First-principles data

When InAuAs2 (#12) is calculated with r2SCAN, the lattice constant a is 11.58 Å, the lattice constant b is 3.684 Å, the lattice constant c is 4.385 Å, the density is 8.575 g/cm³, the mean distance to the nearest neighbour is 2.589 Å and the β of the conventional cell is 107.2 °.